cadmium pyroborate (Cd₂B₂O₅) in No. 2 / r²SCAN+rVV10 / bulk modulus: 111 GPa